Calculated properties

NdS [Fm-3m, No. 225] / PBE (remark: without LO-TO splitting) / highest zone-center phonon frequency: 241 cm⁻¹
In5PAs2Sb2 [Cm, No. 8], (010) biaxial strain, ε = -1.2% / PBEsol / energy relative to the unstrained cell: 2.678 meV/atom / mean in-plane stress, positive in tension: -1.196 GPa
LaVO3 [Pm-3m, No. 221] / PBEsol (remark: not the ground state) / density: 6.970 g/cm³ / mean distance to the nearest neighbour: 2.080 Å / lattice constant a: 3.841 Å / mean distance from the V site to its 6 nearest neighbours: 1.920 Å [measured: a = 3.91 Å (perovskite)]
WMo3S8 [Pmm2], +0.8% biaxial strain in the (001) plane / GFN1-xTB (tight binding) (remark: doubtful: it relaxed to a cell whose proportions differ from the given one's by over 8%) / calculated band gap: 0.99 eV
TaNbCN [P63mc, No. 186], (0001) biaxial strain, ε = -0.8% / PBEsol / calculated band gap: 0.00 eV
Ni3CuIn2 [P-6m2, No. 187] / PET-OMat-S (machine-learned potential) / formation energy: 0.01 eV per atom
LiRhSc2 [Fm-3m, No. 225] / PET-OMAD-S (machine-learned potential) / bulk modulus: 88 GPa
BaSrHfTiO6 [F-43m, No. 216], (110) biaxial strain, ε = +2.4% / PBE / calculated smallest direct gap: 2.358 eV
4H-SiC [P63mc], at 4 GPa / GW (G0W0@PBE) / calculated smallest direct gap: 4.346 eV [measured: SiC (3C, F-43m) at ambient pressure: smallest direct gap 6.0 eV (298 K)]
NbW3Se8 [Pmm2, No. 25], +3.6% [100] uniaxial strain, lateral dimensions fixed / PBE+D3(BJ) / mean distance to the nearest neighbour: 2.545 Å / shortest distance from Nb to its first shell of neighbours: 2.585 Å / longest distance from Nb to its first shell of neighbours: 2.585 Å
HfSi5C6 [P3m1, No. 156] / PET-OMAD-S (machine-learned potential) / lowest optical phonon at the zone centre (negative if imaginary): -40.24 cm⁻¹
HfPtSe4 [P2/m, No. 10] / PBE+D3(BJ) / lowest optical phonon at the zone centre (negative if imaginary): -84.09 cm⁻¹
HgZn2SeTe2 [P3m1], +4.5% biaxial strain in the (10-10) plane, other dimensions held / r2SCAN / energy relative to the unstrained cell: 38.21 meV/atom / mean in-plane stress, positive in tension: 4.238 GPa
SnCdSeTe [Pm, No. 6], same cell size and shape as SnGeSeTe / PBEsol / density of states within about 0.2 eV of the Fermi level: 0.162 states/eV per atom / mean Fermi velocity: 7.047 10⁵ m/s
ordered Sn0.375Si0.625 [Pm, No. 6] / PBE / mean distance from the Sn site to its 4 nearest neighbours: 2.640 Å
ZrSe2 [P-3m1, No. 164] / MACE-MPA-0+D3(BJ) (machine-learned potential) / shear modulus (Hill average): 23.36 GPa / Young's modulus (Hill average): 55.70 GPa / elastic constant C11: 107.7 GPa / elastic constant C12: 13.81 GPa / elastic constant C13: 4.63 GPa / elastic constant C33: 40.98 GPa
MgZnSi2O6 [Cm, No. 8] / PBEsol / density: 3.940 g/cm³ / mean distance to the nearest neighbour: 1.706 Å / lattice constant a: 12.73 Å / lattice constant b: 2.898 Å / lattice constant c: 5.608 Å / β of the conventional cell: 100.0 °
beta-MgCl2 [P-3m1, No. 164] / HSE06@PBE / calculated band gap: 6.94 eV [measured: MgCl2 (R-3m): band gap 9.2 eV]
ScTlS2 [P63/mmc, No. 194] / PET-OMat-S (machine-learned potential) / volume: 23.5 Å³ per atom
YAl2 [Fd-3m], +1% biaxial strain in the (001) plane / PBE / density of states within about 0.2 eV of the Fermi level: 0.592 states/eV per atom / energy relative to the unstrained cell: 2.332 meV/atom / mean in-plane stress, positive in tension: 1.846 GPa
NaLi2F3 [I4/mmm, No. 139], uniaxial strain ε = -2% along [001] / PBE / mean transverse strain: 0.548 %
CdO [P63mc] / HSE06 / calculated smallest direct gap: 1.023 eV [measured: CdO (rock salt, Fm-3m): smallest direct gap 2.3 eV]
CdHgSTe [R3m, No. 160], P = 1.5 GPa / HSE03 / calculated band gap: 0.00 eV
TiW [Cmmm, No. 65], uniaxial strain ε = +1.5% along [010] / r2SCAN / volume: 16.1 Å³ per atom